r2SCAN run on c-silicon, Se_Si-O_i pair, q = +2 (remark: such values missed their lab check; one k-point can split like atoms by about 0.3 eV; the frozen core may make Si's shifts 10 to 20% too large) finished: initial-state Si 2p core-level shift (CLS) in binding energy vs. pristine bulk, mean over 2 atoms 3.8 Å from the defect centre = 0.30 eV, initial-state Si 2p core-level shift (CLS) in binding energy vs. pristine bulk, mean over 2 atoms 4.5 Å from the defect centre = 0.62 eV, Si 2p initial-state CLS (binding-energy scale, perfect-crystal reference) of one atom at a distance of 4.7 Å from the defect centre = 0.27 eV, Si 2p initial-state CLS (binding-energy scale, perfect-crystal reference) of one atom at a distance of 4.8 Å from the defect centre = 0.64 eV, Si 2p initial-state CLS (binding-energy scale, perfect-crystal reference) of one atom at a distance of 5.2 Å from the defect centre = 0.56 eV